formula; space group; system; method; remark; result
polar orthorhombic Hf0.5Zr0.5O2(111) thin film (space group Pca2_1) with iridium (111) top and bottom electrodes shorted together; -; 6 cation planes thick, ordered alloy, fcc Ir strained to fit the film, abrupt single-domain model, polarization counted from cubic fluorite, with 1/2 O removed and 1/2 F added for each outermost cation at its top interface, polarized away from the top interface; HSE06 band edges on the r²SCAN+rVV10 line-up; this method missed its lab check; "EC − EF at the interface that the polarisation points away from 2.25 eV; electron Schottky barrier height with polarization pointing toward the interface 2.68 eV; hole SBH at the interface on the tail side of the polarization vector 3.48 eV; EF − EV at the interface that the polarisation points towards 3.05 eV"
amorphous In-Ga-Zn-O (In:Ga:Zn = 3:1:1); -; "Zn atom (bonded to 4 O; 3.51 Å from the defect) at interstitial H (charge +1; as a hydroxyl; nearest metals In at 2.6 Å, Ga at 2.7 Å, In at 2.7 Å, In at 2.9 Å and In at 3.0 Å)"; DFT-r2SCAN; "such values missed their lab check; a learned potential made the glass; the sign means little, as η is near 1"; "⁶⁷Zn NQCC (C_Q) -26.3 MHz; EFG tensor asymmetry 0.95"
titanium vacancy in amorphous TiB2; -; mean across local environments, one per site; DFT-r2SCAN; "not checked against measurements; a learned potential made the glass; sites were chosen for an easy hop of the host's atom"; vacancy migration barrier via a neighboring Ti atom 1.71 eV
amorphous InZnO_x (In/Zn = 2/1); -; "Zn atom (bonded to 5 O; 3.31 Å from the defect) at an O vacancy holding one H (charge -1; as H on metal; the missing O was bonded to 3 In; nearest metals In at 1.7 Å, In at 2.3 Å, In at 2.5 Å, In at 3.0 Å and In at 3.0 Å)"; LAK on r²SCAN geometries; "such values missed their lab check; a learned potential made the glass; the structure isn't a minimum in HSE06; it may ionize in a larger cell; metals trap two of the electrons, and in HSE06 such forms are almost never as stable as charge +1"; ⁶⁷Zn NQCC (C_Q) -19.6 MHz
3C-SiC; F-43m; Fe on Si's site, 3C polytype, charge +1, spin 1/2, about D2d symmetry, nucleus: Si with 4 C at 1.88 to 1.92 Å, 3.09 Å from the atom with the most spin, mean of 4 alike; r²SCAN on HSE06 geometries; "the ground state is unsure; may be spin-contaminated"; spin-up minus spin-down electron count in the atom's Voronoi cell 0.013 electrons
amorphous In2O3; -; In atom (bonded to 6 O at 2.12 to 2.29 Å), defect-free, quenched sample 6; DFT-r2SCAN; "such values missed their lab check, which had only other elements; a learned potential made the glass; the sign means little, as η is near 1"; "¹¹⁵In quadrupolar coupling constant C_Q 155 MHz; EFG tensor asymmetry 0.94"
aqueous equilibrium [Ag(SO4)(H2O)3]⁻ + SO4²⁻ ⇌ [Ag(SO4)2]³⁻ + 3 H2O; -; ligand, in any protonation state: sulfate; LC-ωPBE-D3(BJ)/SMD//B3LYP-D4 with no outer waters; "the same calculation in ωB97M-V/SMD missed its lab check; the method's mean absolute error on like measurements is 10.4 log units; a structure keeps a stray imaginary mode"; base-10 logarithm of the binding constant K at 25 °C 3.8
Sn substituting for Rh at the Σ3 (112)[1-10] symmetric tilt grain boundary in CsCl-type RhAl; -; one solute atom per 0.87 nm²; RPBE; not checked against measurements; Rice-Wang change in work of separation per solute atom, solute at its most stable site on either fracture surface (negative if embrittling) -3.19 eV
3-cation-layer α-Ga2O3(10-10) slab (corundum, R-3c) in vacuum; -; indices defined for lattice constants 5.0, 5.0, 13.4 Å, nothing adsorbed; r²SCAN+rVV10; "not checked against measurements; the film left that phase as it relaxed, and what it became depends on the search"; "interlayer spacing between cation layers 1 and 2 (numbered from the surface with the higher vacuum level) 1.812 angstrom; interlayer spacing between cation layers 2 and 3 (numbered from the surface with the higher vacuum level) 0.916 angstrom"
tetragonal PTO; P4mm; Ba_{Pb} center; DFT-HSE06; -; stable dopant charge state q (the only one) 0.00 e
ZnO(10-10) (wurtzite), fluorinated, 11.9 F per square nanometre; -; "Si atom (in ClH2Si; bonded to 2 H and Cl, and to F of the surface) of reacted SiH2Cl2 (split into ClFH2Si (with F from the slab, with no bond to the surface) and Cl (on Zn)), θ = 0.75 nm⁻²"; HSE06 ΔSCF on r²SCAN+rVV10 geometries; "its lab check passed, but had no case like this; the surface is metastable, as it has a lower form; other products may be lower"; Si 2p3/2 binding energy (referenced to the vacuum level of the adsorbate-free surface, calibrated to one measured line) 109.04 eV
Si(100)-(2×1) slab with one OH at the same end of every dimer in a row and one H at the opposite end; -; "O atom (in a molecule with no bond to the surface; bonded to C; accepting an H bond from O) of intact adsorbed EtCOOH, θ = 0.85 nm⁻²"; HSE06 ΔSCF on r²SCAN+rVV10 geometries; "the surface is metastable, as it has a lower form; at best metastable, as a reacted form is lower"; O 1s binding energy (referenced to the vacuum level of the adsorbate-free surface, calibrated to one measured line) 536.57 eV
cubic yttria; Ia-3; nearest-neighbor Ge_{Y}–N_{O} pair, charge +1, C1 symmetry, local vibrational mode: the 2nd highest of 4, mainly a stretch of Ge-N; DFT-r2SCAN; -; angle of the mode eigenvector to a ⟨111⟩ axis at the defect's nitrogen atom 8 deg
NH2/H-terminated GaN(10-10) (one NH2 per surface Ga, one H per surface N); -; etch step *Ga + *NH2 + HCl(g) + H2O(g) → *Ga-Cl + H2O(g) + NH3(g) (HCl turning NH2 into NH3, with H2O as the proton's relay), in-plane cell area of 0.99 nm²; HSE06-D3(BJ)//r²SCAN+rVV10; "not checked against measurements; a higher saddle may lie on the way; a lower path may exist; the saddle covers only a later part of the step"; "kinetic barrier from the starting point of the reaction pathway 1.20 eV; transition state energy ETS referenced to the free reactants -0.99 eV"
hydrolysis of the Ge-H bond of GeH2(SiH3)-H (a cluster model of SiGe) by water assisted by H3PO4 in aqueous solution; -; 3 extra explicit H2O, [etchant] = 1 M, direct route, no adduct; ωB97M-V/SMD//B3LYP-D4; "this method missed its lab check; the change with temperature is unreliable; ωB97M-V's barriers for Ge and SiGe are far above those from measured etch rates"; "Gibbs energy of activation at 80 °C taken as the largest increase from the reactants or any preceding minimum 166.7 kJ/mol; log10(k_Eyring/s⁻¹) per bond at 80 °C with 1 mol/L etchant -11.8; Gibbs energy of activation at 160 °C taken as the largest increase from the reactants or any preceding minimum 181.7 kJ/mol; log10(k_Eyring/s⁻¹) per bond at 160 °C with 1 mol/L etchant -8.9"
aminated monoclinic HfO2(001) (bridging NH2: 3.8 nm⁻², bridging OH: 3.8 nm⁻²); -; "F atom (bonded to Hf of the surface; accepting an H bond from N; one of 2 alike) of reacted ClF3 (split into ClF (with no bond to the surface) and 2 × F (on Hf)), θ = 0.95 nm⁻²"; PBEsol ΔSCF on r²SCAN+rVV10 geometries; "not checked against measurements; the surface is metastable, as it has a lower form; other products may be lower"; ΔBE F 1s vs. gaseous ClF3 reference averaged over 3 F atoms bonded to Cl -5.08 eV
bilayer of GaSe-type GaInSe2 (Se-Ga-In-Se from the bottom) on SnSe2 sliding from AbC AccA to AbC BaaB stacking; -; site order bottom to top, uppercase = anion, coherently strained layers; r²SCAN+rVV10; "not checked against measurements; the shear stress is rough"; maximum interlayer shear stress for sliding out of AbC AccA stacking 295 MPa
amorphous In-Ga-Zn-O (In:Ga:Zn = 1:4:1); -; "O atom (bonded to 3 Ga; 2.86 Å from the defect) at interstitial H (charge +1; as a hydroxyl; nearest metals Ga at 2.5 Å, Ga at 2.6 Å, Ga at 2.6 Å, Ga at 3.1 Å and Ga at 3.2 Å)"; DFT-r2SCAN; "not checked against measurements; a learned potential made the glass; without the cell's charged background, about 0.2 eV higher per unit of positive charge; with the core hole its sign may differ"; "O 1s binding energy shift without final-state effects, relative to the O average in the defect-free film 0.15 eV; initial-state O 1s core-level binding energy shift relative to the same atom in the defect-free structure 0.16 eV"
isolated slab with 6 metal-atom layers built from bulk P42/nmc HfO2 in the (101) orientation; -; indexed with a = 3.6 Å, b = 3.6 Å, c = 5.2 Å, no adsorbates, Al-doped in the second cation layer, 2 Al on Hf sites and 1 O vacancy per 45 Å² cell; r²SCAN+rVV10; "not checked against measurements; the doped film is only metastable"; "dopant-induced mean bond-vector change of cation layer 1 (layers counted from the face near the dopants) 0.60 angstrom; dopant-induced mean bond-vector change of cation layer 2 (layers counted from the face near the dopants) 0.61 angstrom; dopant-induced mean bond-vector change of cation layer 3 (layers counted from the face near the dopants) 0.16 angstrom; dopant-induced mean bond-vector change of cation layer 4 (layers counted from the face near the dopants) 0.04 angstrom; dopant-induced mean bond-vector change of cation layer 5 (layers counted from the face near the dopants) 0.01 angstrom; dopant-induced mean bond-vector change of cation layer 6 (layers counted from the face near the dopants) 0.01 angstrom"
NH2/NH-terminated β-Si3N4(0001) (6.0 and 6.0 nm⁻², respectively); -; reaction N-H* + SnMe4 → N-SnMe3* + CH4 (first ligand exchange), simulation cell of area 1.50 nm²; r²SCAN+rVV10; -; "TS bond length of the new H-C bond 1.60 angstrom; TS bond length of the new Sn-N bond 2.21 angstrom; saddle-point distance R(N···H) of the bond broken in the reaction 1.18 angstrom; saddle-point distance R(Sn···C) of the bond broken in the reaction 2.69 angstrom; imaginary wavenumber of the transition state (lower limit) 938 cm-1"
Ni(CH2CHCH2)2(ads) → Ni(CH2CHCH2)(CH2CCH2)(ads) + H(ads) on Si-terminated NiSi2(111), N(CH3)2-precovered at 2.6 nm⁻²; -; A = 1.15 nm²; r²SCAN+rVV10//rev-vdW-DF2; "the same calculation in rev-vdW-DF2 missed its lab check on clean surfaces' barriers; the barrier may be too low, as DFT didn't follow the whole path"; "activation energy (Ea) relative to the adsorbed reactant state 1.63 eV; transition-state energy relative to the gas-phase reactant -0.73 eV; transition-state destabilization relative to the clean surface, both energies referenced to the gas (positive = less stable) 0.95 eV"
reactant complex of the gas-phase ligand exchange Cu(iPr-amd) + BCl3 → CuCl + BCl2N(C(CH3)(NCH(CH3)2))(CH(CH3)2); -; "singlet; iPr-amd: N,N'-diisopropylacetamidinate"; PBE0-D3(BJ)//ωB97X-D3(BJ); not checked against measurements; enthalpy at 298 K with respect to the infinitely separated reactants -109.7 kJ/mol
GaMe3 adsorbed on bare Ge(111), with adatoms and rest atoms (2×2); -; coverage 0.60 per nm², intact; r²SCAN+rVV10; at best metastable, as a reacted form is lower in r2SCAN+rVV10; "shortest adsorbate–surface Ga–Ge distance 2.64 angstrom; largest Δd(Ga-C) on adsorption 0.030 angstrom"
the gas-phase dissociative ionization e⁻ + In(NH2)(NHtBu)2 → In(NH2)(NHtBu) + NHtBu⁺ (rearranged) + 2 e⁻; -; -; B2GP-PLYP-D3(BJ)//ωB97X-D3(BJ); not checked against measurements; 0 K thermochemical limit for the reaction 7.75 eV
amorphous In-Zn oxide (In:Zn = 5:1); -; "O atom (neighbours Zn at 1.99 Å (which has 4 O), In at 2.10 Å (5 O), In at 2.20 Å (5 O), In at 2.38 Å (5 O); 3.97 Å from the defect) at an O vacancy (charge +2; the missing O was bonded to 4 In; nearest metals In at 2.2 Å, In at 2.2 Å, In at 2.4 Å, In at 2.4 Å and In at 3.0 Å), 1 eV broadening, energy scale calibrated to ZnO's measured peak"; LAK with a full core hole on r²SCAN geometries; "such values missed their lab check; a learned potential made the glass"; "O K-edge absorption threshold (taken at a cross-section of 0.25 Mb) 531.42 eV; spectral centroid Ec of the oxygen K-edge absorption in the range 528 to 548 eV 538.07 eV; photon energy of the 1st of 3 absorption maxima at the oxygen K edge 533.3 eV; hν at the 2nd of 3 O K-edge absorption maxima 538.3 eV; O K-edge photoabsorption peak location (no. 3 of 3) 540.7 eV"
amorphous GaZnO_x (Ga/Zn = 1/2); -; "Zn atom (bonded to 4 O; 2.49 Å from the defect) at an O vacancy (charge +2; the missing O was bonded to 1 Ga and 3 Zn; nearest metals Zn at 2.1 Å, Ga at 2.3 Å, Zn at 2.5 Å, Zn at 2.7 Å and Zn at 2.9 Å)"; DFT-r2SCAN; "not checked against measurements; a learned potential made the glass; includes a lasting rearrangement of the glass; without the cell's charged background, about 0.2 eV higher per unit of positive charge; with the core hole its sign may differ"; "Zn 1s binding energy shift without final-state effects, relative to the Zn average in the defect-free film 0.25 eV; initial-state Zn 1s core-level binding energy shift relative to the same atom in the defect-free structure 0.18 eV"
lone Cr adatom at a square-microfaceted A step on Rh(111); -; -; transition-state theory on PBEsol; "the same calculation in r2SCAN+rVV10 missed its lab check on barriers; the prefactor is assumed, and may be tenfold off"; "kex,down per path (T = 25 °C) 4.1e+06 s⁻¹; kex,down per path (T = 100 °C) 6.2e+07 s⁻¹; kex,down per path (T = 250 °C) 1.4e+09 s⁻¹; kex,down per path (T = 400 °C) 7.7e+09 s⁻¹"
hexagonal tantalum aluminum carbide (Ta2AlC); P63/mmc; In diffusion via vacancies, on the Al sublattice, in a pair with one Al vacancy; optB86b-vdW on r²SCAN geometries; "not checked against measurements; activation energies built on it missed their lab check"; "activation energy for migration within the (001) plane 0.65 eV; energy of the highest solute–vacancy exchange transition state above the lowest-energy solute–vacancy pair 0.57 eV"
gaseous TeOF3; -; name: trifluorooxotellurium; G0W0@ωB97X-D3(BJ)//ωB97X-D3(BJ); not checked against measurements; "electron binding energy of occupied level 7, numbered downward from the highest with degenerate levels taken together 15.4 eV; electron binding energy of occupied level 8, numbered downward from the highest with degenerate levels taken together 15.7 eV; electron binding energy of occupied level 9, numbered downward from the highest with degenerate levels taken together 16.3 eV; electron binding energy of occupied level 10, numbered downward from the highest with degenerate levels taken together 16.9 eV; electron binding energy of occupied level 11, numbered downward from the highest with degenerate levels taken together 17.1 eV; electron binding energy of occupied level 12, numbered downward from the highest with degenerate levels taken together 17.7 eV"
atomic N adsorbed on bare IrO2(110); -; coverage 0.83 per nm², reacted: NO (with O from the surface, on Ir); rev-vdW-DF2; "the same calculation in r2SCAN+rVV10 missed its lab check; the thin slab distorts; other products may be lower"; energy of reactive adsorption from the gas phase, negative for exothermic adsorption -4.74 eV
N vacancy near the interface of SiO2 on Si3N4 (model 2); -; a-Si3N4 side, 2.2 Å from interface 2, site with 3 Si nearest neighbors; DFT-r2SCAN; "one site in one model; not converged with the cell's size; the same calculation in HSE06 missed its lab check"; "effective correlation energy U_eff at charge state +2 -1.94 eV; effective correlation energy U_eff at charge state +1 2.51 eV"
isolated Pt adatom at the B-type step (triangular microfacet) on Ir(111); -; -; r²SCAN+rVV10; "this method missed its lab check on metal adatoms; the program warned about an electronic state"; adsorption energy at the step foot, relative to the free atom (negative = bound) -6.157 eV